Calculated properties

Cd₄SnS₅ (I4/mmm); r2SCAN; frequency of the lowest Γ-point optical mode (negative values denote imaginary frequencies) 41.58 cm^-1
Ga₃AlPN₃ (Pm), -1.6% uniaxial strain along [100]; SevenNet-0 (machine-learned potential); frequency of the lowest Γ-point optical mode (negative values denote imaginary frequencies) 90.30 cm^-1
Ti₃Fe₂Zn (P4/mmm), at 5 GPa; HSEsol; frequency of the lowest Γ-point optical mode (negative values denote imaginary frequencies) 122.3 cm^-1
PdInSb (P4/nmm); MACE-MPA-0 (machine-learned potential); frequency of the lowest Γ-point optical mode (negative values denote imaginary frequencies) 65.31 cm^-1
ScIn2N3 (Imm2); r2SCAN; frequency of the lowest Γ-point optical mode (negative values denote imaginary frequencies) 108.7 cm^-1; directionally averaged lattice thermal conductivity κ_L at 300 K 50.80 W/m·K; average κ_L at 300 K (isotopically pure) 51.08 W/m·K
YHCl2 (P63/mmc), on the lattice of LaHCl2; rVV10; frequency of the lowest Γ-point optical mode (negative values denote imaginary frequencies) 20.94 cm^-1
VIr₂Ni₂ (C2/m); r2SCAN; frequency of the lowest Γ-point optical mode (negative values denote imaginary frequencies) 115.1 cm^-1
SrCoSi (P4/nmm); HSE12s; frequency of the lowest Γ-point optical mode (negative values denote imaginary frequencies) 94.52 cm^-1
MgInAlSe₄ (I-4), +0.5% biaxial strain in the (110) plane; r2SCAN; frequency of the lowest Γ-point optical mode (negative values denote imaginary frequencies) 70.63 cm^-1; mean clamped-ion dielectric constant 5.308; direction-averaged n(0) 2.304
Zr₂N₂Te (P6₃/mmc), at 15 GPa; r2SCAN; frequency of the lowest Γ-point optical mode (negative values denote imaginary frequencies) 85.61 cm^-1
CdHg2Zn2Se5 (R3m); PET-OMAD-S (machine-learned potential); frequency of the lowest Γ-point optical mode (negative values denote imaginary frequencies) 19.28 cm^-1
Ta3Tl (P4/mmm), at 3 GPa; r2SCAN; frequency of the lowest Γ-point optical mode (negative values denote imaginary frequencies) 111.5 cm^-1